WMoO$_{6}$ [P4mm], +2.4% biaxial strain in the (110) plane
functional: GGA-PBEsol
remark: doubtful: the cells may differ in a second way, such as a distortion that only some of them made, so their differences needn't come from the stated change
hole mass (harmonic mean over directions): 1.784 m_e
energy relative to the unstrained cell: 16.70 meV/atom

WZnO$_{4}$ [P2/c], +2% biaxial strain in the (100) plane, other dimensions held
functional: GGA-PBE
remark: doubtful
hole mass (harmonic mean over directions): 2.391 m_e

SnZrSSe$_{3}$ [P3m1], +2.4% biaxial strain in the (0001) plane
functional: r²SCAN+rVV10
hole mass (harmonic mean over directions): 0.649 m_e
energy relative to the unstrained cell: 12.69 meV/atom
mean in-plane stress, positive in tension: 3.202 GPa

fluorite CdF$_{2}$, -1.5% uniaxial strain along [110]
functional: GGA-PBEsol
remark: doubtful
hole mass (harmonic mean over directions): 2.744 m_e

GaInSc$_{2}$O$_{6}$ [R3], +1.5% biaxial strain in the (0001) plane
functional: DFT-LDA
remark: doubtful
hole mass (harmonic mean over directions): 2.454 m_e

ZnMg$_{2}$O$_{3}$ [P$\bar{3}$m1], +0.5% biaxial strain in the (11-20) plane
functional: WC
hole mass (harmonic mean over directions): 1.065 m_e

AlInO$_{3}$ [R$\bar{3}$c]
functional: DFT-LDA
hole mass (harmonic mean over directions): 1.598 m_e

ZnSiN$_{2}$ [P3m1]
functional: GGA-PBEsol
hole mass (harmonic mean over directions): 0.635 m_e
shear modulus (Hill average): 94.42 GPa
Young's modulus (Hill average): 242.2 GPa
elastic constant C11: 321.0 GPa
elastic constant C12: 127.2 GPa

cubic CsGeCl$_{3}$
functional: GGA-PBEsol
hole mass (harmonic mean over directions): 0.055 m_e

Sc$_{4}$Bi$_{2}$SeTe$_{8}$ [Cm]
functional: DFT-LDA
hole mass (harmonic mean over directions): 0.463 m_e

CsLuTi2O6 [Amm2], at 1.5 GPa
functional: GGA-PBEsol
hole mass (harmonic mean over directions): 1.451 m_e

ZrPb$_{3}$O$_{5}$ [I4/mcm]
functional: WC
hole mass (harmonic mean over directions): 0.499 m_e

wurtzite AlN, -3% uniaxial strain along [11-20]
functional: GGA-PBE
hole mass (harmonic mean over directions): 0.821 m_e
energy relative to the unstrained cell: 10.20 meV/atom
uniaxial stress, positive in tension: -10.33 GPa

Au$_{3}$AgO$_{2}$ [R$\bar{3}$m], -1.5% biaxial strain in the (0001) plane
functional: revPBE
hole mass (harmonic mean over directions): 0.426 m_e
energy relative to the unstrained cell: 2.444 meV/atom
mean in-plane stress, positive in tension: -1.358 GPa

ScGaLu$_{2}$O$_{6}$ [P$\bar{6}$m2], +4.5% uniaxial strain along [1-100], other dimensions held
functional: vdW-DF2
hole mass (harmonic mean over directions): 1.357 m_e

ScTaO4 [I41/a]
functional: revTPSS
hole mass (harmonic mean over directions): 1.681 m_e

zinc-blende GaAs [F$\bar{4}$3m], -1% biaxial strain in the (110) plane
functional: PBE+D4
hole mass (harmonic mean over directions): 0.071 m_e
energy relative to the unstrained cell: 2.239 meV/atom
mean in-plane stress, positive in tension: -1.600 GPa
experimental value: unstrained GaAs (F-43m): hole mass = 0.5 m_e (298 K)

Ga$_{9}$In$_{2}$YN$_{12}$ [P1], -1.5% biaxial strain in the (010) plane
functional: GGA-PBE
remark: doubtful
hole mass (harmonic mean over directions): 0.530 m_e

W3MoS6Te2 [Pm], +0.75% biaxial strain in the (001) plane
functional: r²SCAN+D3(BJ)
hole mass (harmonic mean over directions): 0.809 m_e
energy relative to the unstrained cell: 1.610 meV/atom
mean in-plane stress, positive in tension: 1.800 GPa

SrCsI$_{3}$ [P1]
functional: revPBE+D3(BJ)
remark: doubtful
hole mass (harmonic mean over directions): 1.611 m_e

GaInO$_{3}$ [R3c]
functional: GGA-PBEsol
hole mass (harmonic mean over directions): 1.520 m_e

NaSb [P2$_{1}$/c], -2.4% biaxial strain in the (100) plane
functional: r²SCAN
hole mass (harmonic mean over directions): 0.747 m_e
energy relative to the unstrained cell: 5.653 meV/atom
mean in-plane stress, positive in tension: -1.330 GPa

Li$_{2}$GeS$_{3}$ [Cmc2$_{1}$]
functional: DFT-LDA
hole mass (harmonic mean over directions): 0.652 m_e

rock-salt GaN, +1.6% uniaxial strain along [111]
functional: PW91
remark: doubtful: the gap is so narrow that the bands may be inverted
hole mass (harmonic mean over directions): 0.652 m_e
experimental value: unstrained GaN (wurtzite, P63mc): hole mass = 0.8 m_e

CaPbO$_{2}$ [Pmma]
functional: GGA-PBE
hole mass (harmonic mean over directions): 0.371 m_e
shear modulus (Hill average): 20.83 GPa
Young's modulus (Hill average): 53.94 GPa
Poisson's ratio (Hill average): 0.295
longitudinal speed of sound in a polycrystal: 3.219 km/s

FeBi$_{2}$ScO$_{6}$ [R3], +3% biaxial strain in the (0001) plane
functional: GGA-PBEsol
hole mass (harmonic mean over directions): 3.324 m_e
largest spin moment on one atom: 3.935 μB
energy relative to the unstrained cell: 19.39 meV/atom
mean in-plane stress, positive in tension: 7.990 GPa

InYN$_{2}$ [Cm], +1.2% biaxial strain in the (010) plane
functional: GGA-PBEsol
hole mass (harmonic mean over directions): 0.548 m_e
energy relative to the unstrained cell: 3.959 meV/atom
mean in-plane stress, positive in tension: 4.032 GPa

HfO$_{2}$ [Pbcn]
functional: GGA-PBEsol
remark: doubtful: two programs disagree under PBEsol
hole mass (harmonic mean over directions): 1.963 m_e
highest zone-centre vibration of the computed cell: 773.2 cm⁻¹

SnSrO$_{2}$ [P2$_{1}$/m], +2.25% shear strain between [001] and [010]
functional: GGA-PBE
hole mass (harmonic mean over directions): 2.835 m_e

WNiCa$_{2}$O$_{6}$ [Fm$\bar{3}$m]
functional: LDA+U
remark: doubtful
hole mass (harmonic mean over directions): 0.597 m_e

AlInMg$_{3}$O$_{6}$ [R3m]
functional: GGA-PBEsol
remark: doubtful
hole mass (harmonic mean over directions): 2.109 m_e

cubic HfCaO$_{3}$, at 6 GPa
functional: rVV10
remark: doubtful
hole mass (harmonic mean over directions): 1.281 m_e